Computed values

With r²SCAN, we obtain for trigonal OSn6 (space group P-31c) (remark: doubtful: it includes the strain energy of another functional's geometry) a ΔH_f of -0.02 eV per atom.